Calculated properties

IrPdNi2Si2 (P4mm), neutral Pd-on-Ir antisite, 24-atom cell, from the pure elements by LDA (remark: doubtful: it includes the strain energy of another functional's geometry) -> formation energy E$_f$ -0.71 eV
Sr$_3$Ag$_2$ (R-3, rhombohedral), neutral silver-on-strontium antisite (4-fold site), Ag-rich limit, 30-atom supercell by vdW-DF-C09 (remark: doubtful: it includes the strain energy of another functional's geometry) -> formation energy E$_f$ 1.41 eV
NaY$_2$AgSe$_4$ (P2/m, monoclinic), neutral silver-on-selenium antisite (next to 1 Ag, 2 Na and 3 Y), 32 atoms per supercell, pure elements as reference by r2SCAN -> formation energy E$_f$ 4.73 eV
Ba$_2$AlSiP (P-1, triclinic), neutral phosphorus-on-aluminum antisite, 30 atoms per supercell, pure elements as reference by PBEsol -> formation energy E$_f$ -0.14 eV
NiCuAl$_4$ (P-3m1, trigonal), neutral missing copper atom, 24 atoms per supercell, pure elements as reference by PBEsol -> formation energy E$_f$ 1.00 eV
In$_4$Ga$_2$AsSb$_5$ (P3m1, trigonal), neutral antimony-on-indium antisite (site 1 of 4), 36 atoms per supercell, pure elements as reference by SOGGA (remark: doubtful: it includes the strain energy of another functional's geometry) -> formation energy E$_f$ 1.23 eV
CoGa$_5$ (I4/mcm, tetragonal), neutral missing cobalt atom, Co-rich limit, 24-atom supercell by HSE06 (remark: doubtful: it includes the strain energy of another functional's geometry) -> formation energy E$_f$ 1.43 eV
Zr$_6$TiBi$_2$ (P31m, trigonal), neutral zirconium-on-bismuth antisite, 27 atoms per supercell, pure elements as reference by SCAN (remark: doubtful: it includes the strain energy of another functional's geometry) -> formation energy E$_f$ 2.59 eV
SrZnGa$_2$Sn (Imm2, orthorhombic), neutral tin self-interstitial, 25 atoms per supercell, pure elements as reference by OFR2 (remark: doubtful: it includes the strain energy of another functional's geometry) -> formation energy E$_f$ 2.82 eV
YRh$_2$Sn (P6$_3$/mmc, hexagonal), neutral rhodium-on-yttrium antisite, 32 atoms per supercell, pure elements as reference by r2SCAN -> formation energy E$_f$ 2.94 eV
Al8As7Sb (Cm), neutral As vacancy (site 1 of 7), 48-atom cell, from the pure elements by HSE06 (remark: doubtful: it includes the strain energy of another functional's geometry) -> formation energy E$_f$ 4.47 eV
ScTiCu$_4$Al$_2$ (Fddd, orthorhombic), neutral missing copper atom, 32 atoms per supercell, pure elements as reference by PBEsol -> formation energy E$_f$ 0.93 eV
BaMg$_2$As$_2$ (I4/mmm, tetragonal), neutral missing arsenic atom, 45 atoms per supercell, pure elements as reference by PET-OMat-S (machine-learned potential) -> formation energy E$_f$ 2.61 eV
Al$_6$PAs$_3$Sb$_2$ (P3m1, trigonal), neutral missing aluminum atom (site 6 of 6), 48 atoms per supercell, pure elements as reference by r2SCAN+rVV10 (remark: doubtful: it includes the strain energy of another functional's geometry) -> formation energy E$_f$ 2.35 eV
SrCa2LaRu (P4/mmm), neutral La-on-Ru antisite, 30-atom cell, from the pure elements by r2SCAN+SOC (remark: doubtful: it includes the strain energy of another functional's geometry) -> formation energy E$_f$ 1.66 eV
Sr$_2$MgAg$_4$Ga$_3$ (P-4m2, tetragonal), neutral missing gallium atom (4-fold site), 30 atoms per supercell, pure elements as reference by r2SCAN -> formation energy E$_f$ 1.36 eV
WPt$_9$In$_2$ (P4/mmm, tetragonal), neutral missing indium atom, 24 atoms per supercell, pure elements as reference by PBEsol -> formation energy E$_f$ 2.63 eV
Sc$_2$RhGa$_8$ (Cmmm, orthorhombic), neutral missing gallium atom (site 3 of 3), 33 atoms per supercell, pure elements as reference by r2SCAN+D3(BJ) -> formation energy E$_f$ 1.36 eV
Ta$_3$Nb$_2$C$_2$N$_3$ (P3m1, trigonal), neutral carbon-on-nitrogen antisite (next to 6 Nb), 40 atoms per supercell, pure elements as reference by PBEsol -> formation energy E$_f$ 2.25 eV
Sc$_2$BiSbTe$_6$ (Cm, monoclinic), neutral missing scandium atom (site 1 of 2), 30 atoms per supercell, pure elements as reference by r2SCAN+D3(BJ) -> formation energy E$_f$ 5.51 eV
ZrIr$_2$Zn (Fm-3m, cubic), neutral missing iridium atom, 32 atoms per supercell, pure elements as reference by N12 (remark: doubtful: it includes the strain energy of another functional's geometry) -> formation energy E$_f$ 1.94 eV
Pb$_3$Cd$_3$S$_5$Se (P1, triclinic), neutral missing sulfur atom (site 4 of 5), 24 atoms per supercell, pure elements as reference by PET-MAD-S 1.6 (machine-learned potential) -> formation energy E$_f$ 2.54 eV
ScPtAl (Pnma, orthorhombic), neutral aluminum self-interstitial, 24 atoms per supercell, pure elements as reference by LDA (remark: doubtful: it includes the strain energy of another functional's geometry) -> formation energy E$_f$ 1.35 eV
Mo6PtAl (P-4m2), neutral Mo-on-Pt antisite, 32-atom cell, from the pure elements by OFR2 (remark: doubtful: it includes the strain energy of another functional's geometry) -> formation energy E$_f$ 0.75 eV
CsNa$_2$Bi (R-3m, rhombohedral), neutral hydrogen at an interstitial site, 32 atoms per supercell, pure elements as reference by HSE06 (remark: doubtful: it includes the strain energy of another functional's geometry) -> formation energy E$_f$ 1.05 eV
ZrCuGa (Imm2, orthorhombic), neutral copper-on-zirconium antisite (site 2 of 2), 24 atoms per supercell, pure elements as reference by r2SCAN -> formation energy E$_f$ 2.32 eV
Y$_4$Al$_4$O$_{11}$ (Pm, monoclinic), neutral missing aluminum atom (5-fold site), 38 atoms per supercell, pure elements as reference by r2SCAN+D3(BJ) -> formation energy E$_f$ 2.83 eV
Pd$_2$Au$_5$Ag (Pbam, orthorhombic), neutral missing palladium atom, 32 atoms per supercell, pure elements as reference by r2SCAN -> formation energy E$_f$ 0.90 eV
Sr$_2$Au$_3$Ga$_4$Bi (P-4m2, tetragonal), neutral missing gallium atom (site 2 of 3), 30 atoms per supercell, pure elements as reference by MACE-MPA-0 (machine-learned potential) -> formation energy E$_f$ 1.04 eV
Nb$_2$CSe$_2$ (P-3m1, trigonal), neutral niobium self-interstitial, 35 atoms per supercell, pure elements as reference by r2SCAN+rVV10 (remark: doubtful) -> formation energy E$_f$ 1.16 eV
CuZnCr$_4$S$_8$ (I-4m2, tetragonal), neutral missing sulfur atom (next to 3 Cr and 1 Cu), 28 atoms per supercell, pure elements as reference by SevenNet-l3i5 (machine-learned potential) -> formation energy E$_f$ 2.27 eV
Zr$_2$TaSnSe$_8$, neutral tantalum-on-zirconium antisite (site 1 of 2) in a sheet, 36 atoms per supercell, pure elements as reference by PET-OMAD-S (machine-learned potential) -> formation energy E$_f$ 1.70 eV